compound  case  functional  remark  result
alpha-cristobalite SiO2 (101) surface, single silanol coverage 4.9 /nm²  reaction O-Ni(dmamp)* + H2O → O-Ni(OH)* + Hdmamp (co-reactant's ligand exchange; following O-H* + Ni(dmamp)2 → O-Ni(dmamp)* + Hdmamp; the grafted Ni is bonded to one O and one OH of the surface; dmamp = 1-dimethylamino-2-methyl-2-propoxo), cell cross-section 1.63 nm² parallel to the surface  r2SCAN+rVV10  its electronic state is in doubt; the reference surface isn't in its lowest form; the reference surface relaxed to a lower form  zero-point energy correction to the transition-state energy relative to the separated reactants 0.02 eV; ΔZPE_ads before reaction 0.14 eV; ΔE_ZPE of the overall reaction, from separated reactants to separated products 0.09 eV
amorphous phase of La2O3  reaction La-O + H2 → La-H + H-O of one molecule with one La-O bond, single typical site: bond length 2.41 Å, La under attack with 7 O neighbors, departing O with 3 La neighbors and angles to the bond of 104° and 122°  r2SCAN+rVV10  a learned potential made the glass; other bonds change too; the attacked bond doesn't fully break; includes a lasting rearrangement of the glass; the product is barely a minimum  ZPE correction to the TS energy (relative to the gas-phase molecule and the empty glass) 0.10 eV; zero-point contribution to the energy of reaction (referenced to the isolated molecule and pristine glass) 0.14 eV
amorphous CaMgSi2O6  reaction Ca-O + H2 → Ca-H + H-O of one molecule with one Ca-O bond, at one 2.24 Å bond picked for a low transition state, with the attacked Ca bonded to 5 O, and the leaving O to 1 Si, 1 Mg and 1 Ca at angles of 99° and 107° to the bond  r2SCAN+rVV10  a learned potential made the glass; other bonds change too; the attacked bond doesn't fully break  ZPE correction to the TS energy (relative to the gas-phase molecule and the empty glass) 0.14 eV; zero-point contribution to the energy of reaction (referenced to the isolated molecule and pristine glass) 0.20 eV
bare Ge(100), with buckled dimers (p(2×2))  etch step COF2(g) → COF (on 1 Ge) + F (on 1 Ge) (COF2 breaking its C-F bond), 1.28 nm² cell  r2SCAN+rVV10  the saddle covers only a later part of the step  ZPE correction to the transition-state energy relative to the separated reactants -0.03 eV